crystal  space group  case  method  surface energy per unit area [J/m^2]
ordered Ta0.25Nb0.75N  P-6m2, #187  (11-20) slab, film 7.4 angstroms in thickness  SevenNet-l3i5 (machine-learned potential)  1.86